crystal  system  functional  remark  ²⁹Si isotropic hf coupling (Axx + Ayy + Azz)/3 [MHz]  ²⁹Si anisotropic hyperfine parameter b (with A∥ = a + 2b) [MHz]
diamond cubic Si  substitutional Cd (Cd_{Si}), charge -1, spin 1/2, about Cs symmetry, nucleus: Si with 3 Si at 2.32 to 2.35 Å and 1 Cd at 2.49 Å, 4.07 Å from the atom with the most spin, mean of 2 alike  DFT-HSE06  sensitive to the k-mesh; the isotropic part lacks core polarization  -11.7  -5.31